Calculated properties

Formula	Case	Functional	Remark	Magnitude of the difference between its faces' vacuum levels [eV]	Change in ionisation energy from the bare film (from the bulk band edge, mean of both faces) [eV]
a free-standing (001) film of 8 cation layers cut from tetragonal (P42/nmc) Hf0.5Zr0.5O2	indexed on a 3.6 × 3.6 × 5.2 Å cell, Hf and Zr in alternate planes, with 2 H2O taken up on each face per 26 Å² cell	HSE06 on r²SCAN+rVV10 geometries	not checked against measurements; it may have no barrier to the lower form; sensitive to the arrangement of H; only metastable	0.86	-2.48